DFT results

| Formula | System | Functional | Remark | Result |
|---|---|---|---|---|
| β-Si$_3$N$_4$(0001) surface with 6.0 NH$_2$ and 6.0 NH groups per nm² | etch step (*N)Si(OH)3 + HF(g) → *NH + SiF(OH)3(g) (HF breaking the last Si-N back bond; once the site has reacted with 2 H2O), 1.50 nm² cell | transition-state theory on RPBE//r2SCAN+rVV10 | r2SCAN+rVV10 missed its lab check on barriers; a higher saddle may lie on the way; a lower path may exist | log10 r (r in s⁻¹ per free site) from the gas phase at 1 Torr, 250 °C -5.8; log10 r (r in s⁻¹ per free site) from the gas phase at 1 Torr, 600 °C -2.5; log10 of the rate coefficient in s⁻¹ for crossing the activation barrier from the adsorbed state, 25 °C -11.3; log10 of the rate coefficient in s⁻¹ for crossing the activation barrier from the adsorbed state, 250 °C -0.9; log10 of the rate coefficient in s⁻¹ for crossing the activation barrier from the adsorbed state, 600 °C 4.7 |
| H-covered 2×2 InP(001) surface | reaction InCH3(g) + H* → InH(CH3)* (insertion in a surface bond) at a surface P atom, one H on each dimer, 1.39 nm² cell | transition-state theory on RPBE//r2SCAN+rVV10 | not checked against measurements; a lower path may exist | log10 r (r in s⁻¹ per free site), from the gas phase at 1 Torr and 400 °C -2.0; log10 r (r in s⁻¹ per free site), from the gas phase at 1 Torr and 550 °C -1.1; log10 r (r in s⁻¹ per free site), from the gas phase at 1 Torr and 700 °C -0.4 |
| H-passivated Si(001)-2×1, except at the reaction site, with a single subsurface As atom just below that site | reaction Ge2H6(g) → GeH3* + GeH3* (dissociative adsorption) at the two atoms of one dimer (bare Si and bare Si), 2.36 nm² cell | transition-state theory on RPBE//r2SCAN+rVV10 | r2SCAN+rVV10 missed its lab check on barriers | log10 r (r in s⁻¹ per free site), from the gas phase at 1 Torr and 400 °C -6.1; log10 r (r in s⁻¹ per free site), from the gas phase at 1 Torr and 600 °C -4.1; log10 r (r in s⁻¹ per free site), from the gas phase at 1 Torr and 800 °C -2.9; log10 r (r in s⁻¹ per free site), from the gas phase at 1 Torr and 1000 °C -2.0 |
| bare Si(001)-2×1 surface with one Ge atom buried just below the reaction site | reaction SiH2Cl2(g) → SiHCl2* + H* (dissociative adsorption) at the two atoms of one dimer (bare Si and bare Si), 2.36 nm² cell | transition-state theory on RPBE//r2SCAN+rVV10 | r2SCAN+rVV10 missed its lab check on barriers | log10 r (r in s⁻¹ per free site), from the gas phase at 1 Torr and 400 °C -1.9; log10 r (r in s⁻¹ per free site), from the gas phase at 1 Torr and 600 °C -1.2; log10 r (r in s⁻¹ per free site), from the gas phase at 1 Torr and 800 °C -0.6; log10 r (r in s⁻¹ per free site), from the gas phase at 1 Torr and 1000 °C -0.2 |
| otherwise H-covered Si(001)-(2×1) with SB steps (rebonded) | reaction NH3(g) → NH2* + H* (dissociative adsorption) at the two atoms of the upper terrace's last dimer (bare Si and bare Si), 4.73 nm² cell | transition-state theory on HSE06-D3(BJ)//r2SCAN+rVV10 | r2SCAN+rVV10 missed its lab check on barriers | log10 r (r in s⁻¹ per free site), from the gas phase at 1 Torr and 800 °C 4.6; log10 r (r in s⁻¹ per free site), from the gas phase at 1 Torr and 1000 °C 4.3; lg(k/s⁻¹), adsorbed state → TS, at 400 °C 8.2; lg(k/s⁻¹), adsorbed state → TS, at 600 °C 9.3; lg(k/s⁻¹), adsorbed state → TS, at 800 °C 9.9; lg(k/s⁻¹), adsorbed state → TS, at 1000 °C 10.4 |
| OH-terminated SiO$_2$(101) (α-cristobalite, single silanols, 4.9 OH nm⁻²) | etch step (*O)2ZrF2 + HCl(g) → (*O)ZrClF2···*OH (HCl adding across the Zr-O back bond; once the site has reacted with 1 HF; Zr in place of the reacting Si atom; the site also has a dative bond to *OH), 1.63 nm² cell | transition-state theory on HSE06-D3(BJ)//r2SCAN+rVV10 | r2SCAN+rVV10 missed its lab check on barriers | log₁₀ of the barrier-crossing rate (s⁻¹ per free site) from the gas phase at 250 °C and 1 Torr 4.4; log₁₀ of the barrier-crossing rate (s⁻¹ per free site) from the gas phase at 600 °C and 1 Torr 3.8; log₁₀[k(25 °C)/s⁻¹] for reaction from the adsorbed complex 10.0; log₁₀[k(250 °C)/s⁻¹] for reaction from the adsorbed complex 11.1; log₁₀[k(600 °C)/s⁻¹] for reaction from the adsorbed complex 11.7 |
| clean GaN(000-1)-2×2 with Ga adatoms | reaction N2H4(g) → NH2* + NH2* (dissociative adsorption; NH2 goes to the N rest atom and NH2 to the Ga adatom) at an adatom and the nearest rest atom (bare Ga and bare N), 1.05 nm² cell | transition-state theory on RPBE//r2SCAN+rVV10 | r2SCAN+rVV10 missed its lab check on barriers | log10 r (r in s⁻¹ per free site), from the gas phase at 1 Torr and 700 °C 0.5; log10 r (r in s⁻¹ per free site), from the gas phase at 1 Torr and 900 °C 0.8; log10 r (r in s⁻¹ per free site), from the gas phase at 1 Torr and 1100 °C 1.0; lg(k/s⁻¹), adsorbed state → TS, at 700 °C 6.7; lg(k/s⁻¹), adsorbed state → TS, at 900 °C 7.8; lg(k/s⁻¹), adsorbed state → TS, at 1100 °C 8.5 |
| H/Si(001)-(2×1) with one subsurface P atom under the active site | reaction Si3H8(g) + H* → SiH3* + Si2H6(g) (exchange with a surface group; the molecule's Si atom gives one of its own H atoms to the leaving group, and takes the surface's) at a surface Si atom, 2.36 nm² cell | transition-state theory on HSE06-D3(BJ)//r2SCAN+rVV10 | not checked against measurements; its electronic state is in doubt; other bonds change too | log10 r (r in s⁻¹ per free site), from the gas phase at 1 Torr and 400 °C -6.3; log10 r (r in s⁻¹ per free site), from the gas phase at 1 Torr and 600 °C -4.3; log10 r (r in s⁻¹ per free site), from the gas phase at 1 Torr and 800 °C -3.0; log10 r (r in s⁻¹ per free site), from the gas phase at 1 Torr and 1000 °C -2.0; lg(k/s⁻¹), adsorbed state → TS, at 400 °C 1.2; lg(k/s⁻¹), adsorbed state → TS, at 600 °C 4.1 |
| stepped 4H-SiC(0001) surface with bilayer steps, H-terminated except at the reaction site | reaction C2H2(g) → C2H2* (addition to dangling bonds; one C atom bonds to each site) at two neighbouring atoms of a step's edge (bare C and bare C), 2.62 nm² cell | transition-state theory on r2SCAN+rVV10 | this method missed its lab check on barriers; a spin crossing wasn't calculated | log10 r (r in s⁻¹ per free site), from the gas phase at 1 Torr and 1100 °C 2.8; log10 r (r in s⁻¹ per free site), from the gas phase at 1 Torr and 1350 °C 3.0; log10 r (r in s⁻¹ per free site), from the gas phase at 1 Torr and 1600 °C 3.2 |
| clean (10-10)-oriented slab of wurtzite ZnO | ligand transfer O* + CCl4 → O-CCl3* + Cl*, which hands Cl to a top Zn atom (originally bonded to 3 O), 1.34 nm² cell | transition-state theory on RPBE//r2SCAN+rVV10 | not checked against measurements | log10 r (r in s⁻¹ per free site) from the gas phase at 1 Torr, 150 °C -9.8; log10 r (r in s⁻¹ per free site) from the gas phase at 1 Torr, 250 °C -7.5; log10 r (r in s⁻¹ per free site) from the gas phase at 1 Torr, 350 °C -5.9 |
| bare amorphous HfO$_2$ surface | etch step *Hf + *OH + HCl(g) → *Hf-Cl + H2O(g) (HCl turning OH into H2O; once the site has reacted with 1 HCl), 1.19 nm² cell | transition-state theory on rev-vdW-DF2//r2SCAN+rVV10 | not checked against measurements; a barrierless path may exist; one patch of a glass that a learned potential made; the products lie above the transition state | log10 r (r in s⁻¹ per free site) from the gas phase at 1 Torr, 25 °C 2.6; log10 r (r in s⁻¹ per free site) from the gas phase at 1 Torr, 250 °C 2.6; log10 r (r in s⁻¹ per free site) from the gas phase at 1 Torr, 600 °C 2.7; log10 of the rate coefficient in s⁻¹ for crossing the activation barrier from the adsorbed state, 25 °C 6.3; log10 of the rate coefficient in s⁻¹ for crossing the activation barrier from the adsorbed state, 250 °C 8.6; log10 of the rate coefficient in s⁻¹ for crossing the activation barrier from the adsorbed state, 600 °C 9.8 |
| otherwise H-covered Si(001)-2×1, with one Sn atom just under the site | reaction SiH2Cl2(g) → SiH2Cl* + Cl* (dissociative adsorption) at the two atoms of one dimer (bare Si and bare Si), 2.36 nm² cell | transition-state theory on rev-vdW-DF2//r2SCAN+rVV10 | r2SCAN+rVV10 missed its lab check on barriers | log10 r (r in s⁻¹ per free site), from the gas phase at 1 Torr and 400 °C 2.8; log10 r (r in s⁻¹ per free site), from the gas phase at 1 Torr and 600 °C 2.5; log10 r (r in s⁻¹ per free site), from the gas phase at 1 Torr and 800 °C 2.4; log10 r (r in s⁻¹ per free site), from the gas phase at 1 Torr and 1000 °C 2.3; lg(k/s⁻¹), adsorbed state → TS, at 400 °C 11.1; lg(k/s⁻¹), adsorbed state → TS, at 600 °C 11.2 |
| pristine AlN(10-10) | etch step CH3Cl(g) → CH3 (on 1 Al and 1 N) + Cl (on 1 Al) (CH3Cl breaking its C-Cl bond), 0.93 nm² cell | transition-state theory on HSE06-D3(BJ)//r2SCAN+rVV10 | not checked against measurements | log₁₀ of the barrier-crossing rate (s⁻¹ per free site) from the gas phase at 250 °C and 1 Torr -1.5; log₁₀ of the barrier-crossing rate (s⁻¹ per free site) from the gas phase at 600 °C and 1 Torr 0.2; log₁₀[k(25 °C)/s⁻¹] for reaction from the adsorbed complex -10.5; log₁₀[k(250 °C)/s⁻¹] for reaction from the adsorbed complex -0.7; log₁₀[k(600 °C)/s⁻¹] for reaction from the adsorbed complex 4.6 |
| hydrogen-terminated Ge(110) surface | reaction SiH4(g) + H* → SiH3* + H2(g) (exchange with a surface group; the molecule's Si atom gives one of its own H atoms to the leaving group, and takes the surface's) at a surface Ge atom, 1.36 nm² cell | transition-state theory on ωB97M-V//r2SCAN+rVV10 with a CCSD(T) cluster correction | not checked against measurements; a lower path may exist | log10 r (r in s⁻¹ per free site), from the gas phase at 1 Torr and 300 °C -15.2; log10 r (r in s⁻¹ per free site), from the gas phase at 1 Torr and 400 °C -12.1; log10 r (r in s⁻¹ per free site), from the gas phase at 1 Torr and 500 °C -9.7 |
| amorphous InGaZnO$_4$ with 6.9 OH/nm² | reaction O-Ga(NMe2)2* + H2O → O-Ga(NMe2)(OH)* + HNMe2 (co-reactant's ligand exchange; following O-H* + Ga(NMe2)3 → O-Ga(NMe2)2* + HNMe2; the grafted Ga is bonded to one O and one OH of the surface), 1.16 nm² cell | transition-state theory on r2SCAN+rVV10 | this method missed its lab check on barriers; a higher saddle may lie on the way; a lower path may exist; one patch of a glass that a learned potential made | log10 r (r in s⁻¹ per free site), from the gas phase at 1 Torr and 100 °C 2.8; log10 r (r in s⁻¹ per free site), from the gas phase at 1 Torr and 200 °C 2.8; log10 r (r in s⁻¹ per free site), from the gas phase at 1 Torr and 300 °C 2.8; log10 r (r in s⁻¹ per free site), from the gas phase at 1 Torr and 400 °C 2.8; lg(k/s⁻¹), adsorbed state → TS, at 100 °C 4.9; lg(k/s⁻¹), adsorbed state → TS, at 200 °C 6.6 |
| TiN(100) clean surface | reaction Si2H6 → SiH3* + SiH3* (dissociative adsorption), 1.16 nm² cell | transition-state theory on rev-vdW-DF2//r2SCAN+rVV10 | r2SCAN+rVV10 missed its lab check on barriers | log10 r (r in s⁻¹ per free site), from the gas phase at 1 Torr and 300 °C 4.6; log10 r (r in s⁻¹ per free site), from the gas phase at 1 Torr and 400 °C 4.0; lg(k/s⁻¹), adsorbed state → TS, at 100 °C 8.8; lg(k/s⁻¹), adsorbed state → TS, at 200 °C 9.6; lg(k/s⁻¹), adsorbed state → TS, at 300 °C 10.1; lg(k/s⁻¹), adsorbed state → TS, at 400 °C 10.4 |